Calculated properties

- amorphous Ti71Nb29 oxide: r2SCAN+rVV10 (remark: a learned potential made the glass) density ρ 4.148 g cm⁻³, elastic modulus 101 GPa, avg. CN of cations 5.62, avg. bond length 1.947 Å, energy of formation -3.14 eV atom⁻¹
- amorphous Zr90Al10 oxynitride with 25% N: r²SCAN (remark: a learned potential made the glass) DC dielectric constant 25.9
- a-ZnO-In₂O₃-MgO (33.9 mol% MgO and 17 mol% In₂O₃, balance ZnO): r2SCAN with HSE06's shift (remark: a learned potential made the glass) refractive index at 633 nm 2.011
- a-As₁₉Ge₁₇Te₆₄: HSE (remark: a learned potential made the glass) calculated band gap (tail states excluded) 1.39 eV
- a-Ge₂₁Se₅₂Si₆Te₂₁: r2SCAN with HSE06's shift (remark: a learned potential made the glass; this method failed a lab check: Tauc gap, between like materials) calculated Tauc gap energy E_T 1.27 eV
- a-HfO₂-Lu₂O₃-SiO₂ (19 mol% Lu₂O₃ and 16.7 mol% SiO₂, balance HfO₂): r2SCAN+rVV10 (remark: a learned potential made the glass) density ρ 8.449 g cm⁻³, elastic modulus 120 GPa, avg. CN of cations 5.97, avg. bond length 2.109 Å, energy of formation -3.63 eV atom⁻¹
- a-Ga₁₃Sb₂₈Se₅₉: r²SCAN (remark: a learned potential made the glass) DC dielectric constant 24.3
- a-SiO₂-TiO₂-Al₂O₃-B₂O₃ (29.9 mol% TiO₂, 13.8 mol% Al₂O₃ and 6 mol% B₂O₃, balance SiO₂): r2SCAN+rVV10 (remark: a learned potential made the glass) density ρ 2.626 g cm⁻³, elastic modulus 67.8 GPa, avg. CN of cations 4.14, avg. bond length 1.704 Å, energy of formation -3.02 eV atom⁻¹
- amorphous Sn41Zn40In11Ga8 oxide: r2SCAN+rVV10 (remark: a learned potential made the glass) density ρ 6.288 g cm⁻³, elastic modulus 119 GPa, avg. CN of cations 5.22, avg. bond length 2.045 Å, energy of formation -1.73 eV atom⁻¹
- a-Ge₂₉Sb₂₃Se₇Te₄₁: r2SCAN+rVV10 (remark: a learned potential made the glass) density ρ 5.608 g cm⁻³, elastic modulus 25.1 GPa, average coordination number 2.92, avg. bond length 2.750 Å, energy of formation 0.0289 eV atom⁻¹
- a-Ge₂₀Sb₃₁Sn₆Te₄₃: r2SCAN+rVV10 (remark: a learned potential made the glass) density ρ 5.817 g cm⁻³, elastic modulus 26.7 GPa, average coordination number 2.91, avg. bond length 2.821 Å, energy of formation 0.0350 eV atom⁻¹
- a-Si₀.₄B₀.₀₈C₀.₅₂ (2.400 g/cc): r2SCAN+rVV10 (remark: a learned potential made the glass) elastic modulus 216 GPa, avg. bond length 1.866 Å, energy of formation 0.293 eV atom⁻¹, pressure -9.6 GPa
- a-In₂O₃-SnO₂-Al₂O₃-SiO₂ (27 mol% In₂O₃, 24.1 mol% SiO₂ and 14.9 mol% Al₂O₃, balance SnO₂): r²SCAN (remark: a learned potential made the glass) DC dielectric constant 11.2
- a-Ta₂O₅-ZrO₂-WO₃ (33.3 mol% Ta₂O₅ and 17.3 mol% WO₃, balance ZrO₂): r2SCAN+rVV10 (remark: a learned potential made the glass) density ρ 6.766 g cm⁻³, elastic modulus 101 GPa, avg. CN of cations 5.85, avg. bond length 2.018 Å, energy of formation -3.10 eV atom⁻¹
- a-Si₀.₅₅C₀.₂₁H₀.₁₃N₀.₁₁ (2.528 g/cc): r²SCAN (remark: a learned potential made the glass) DC dielectric constant 12.5
- a-In₂O₃-SiO₂-GeO₂ (32.8 mol% SiO₂ and 17.9 mol% GeO₂, balance In₂O₃): r²SCAN (remark: a learned potential made the glass) DC dielectric constant 12.5
- a-Sb₅₁Si₁₃Te₃₆: r2SCAN with HSE06's shift (remark: a learned potential made the glass; this method failed a lab check: Tauc gap, between like materials) calculated Tauc gap energy E_T 0.452 eV
- a-HfO₂-Ta₂O₅ (33.3 mol% Ta₂O₅, balance HfO₂): r2SCAN with HSE06's shift (remark: a learned potential made the glass) calculated Tauc gap energy E_T 4.68 eV, refractive index at 633 nm 2.146
- a-Ge₁₃Sb₂₈Se₅₉: r2SCAN+rVV10 (remark: a learned potential made the glass) density ρ 4.922 g cm⁻³, elastic modulus 19.1 GPa, average coordination number 2.59, avg. bond length 2.557 Å, energy of formation -0.182 eV atom⁻¹
- Co₀.₆Ti₀.₁Zr₀.₁B₀.₂ amorphous alloy: r²SCAN (remark: a learned potential made the glass) density ρ 7.549 g cm⁻³, average coordination number 11.9, avg. bond length 2.511 Å, energy of formation -0.151 eV atom⁻¹
- a-As₂₆Ga₆Ge₃₇S₃₁: r2SCAN+rVV10 (remark: a learned potential made the glass) density ρ 4.208 g cm⁻³, elastic modulus 44.6 GPa, average coordination number 3.19, avg. bond length 2.403 Å, energy of formation -0.121 eV atom⁻¹
- a-As₁₆Ge₁₈Se₉.₂Si₁₅Te₄₁.₈: r2SCAN+D3 (remark: a learned potential made the glass) ΔE_f 0.0107 eV atom⁻¹
- a-In₀.₆₁Zn₀.₂₉Sn₀.₁O₁.₄₀₅: r²SCAN (remark: a learned potential made the glass) DC dielectric constant 16.4
- a-Al₂O₃-SnO₂-In₂O₃ (29.9 mol% Al₂O₃ and 19.4 mol% In₂O₃, balance SnO₂): r²SCAN (remark: a learned potential made the glass) DC dielectric constant 13.1
- a-SnO₂-SiO₂-ZnO (20 mol% SiO₂ and 16 mol% ZnO, balance SnO₂): r2SCAN+rVV10 (remark: a learned potential made the glass) density ρ 5.607 g cm⁻³, elastic modulus 111 GPa, avg. CN of cations 5.30, avg. bond length 1.992 Å, energy of formation -1.95 eV atom⁻¹
- a-Sn₀.₇₆Zn₀.₂₄O₁.₇₆: r2SCAN+rVV10 (remark: a learned potential made the glass) density ρ 6.438 g cm⁻³, elastic modulus 120 GPa, avg. CN of cations 5.58, avg. bond length 2.058 Å, energy of formation -1.71 eV atom⁻¹
- a-Ge₁₁Sb₂₅Si₁₃Te₅₁: r²SCAN (remark: a learned potential made the glass) DC dielectric constant 28.8
- a-As₁₇Ge₅₀S₉Se₂₄: r2SCAN with HSE06's shift (remark: a learned potential made the glass) refractive index at 1550 nm 3.862
- amorphous Al44Hf24Sc21Y11 oxynitride with 30% N: r²SCAN (remark: a learned potential made the glass) DC dielectric constant 15.2
- a-HfO₂-Al₂O₃-ZrO₂ (19.5 mol% ZrO₂ and 14.9 mol% Al₂O₃, balance HfO₂): r2SCAN with HSE06's shift (remark: a learned potential made the glass) calculated Tauc gap energy E_T 5.46 eV, refractive index at 633 nm 2.049
- a-C₀.₃₅H₀.₃Si₀.₂₁N₀.₁₄ (2.013 g/cc): r²SCAN (remark: a learned potential made the glass) DC dielectric constant 7.18
- a-Ge₂₃Se₇₇: r2SCAN with HSE06's shift (remark: a learned potential made the glass) refractive index at 1550 nm 2.490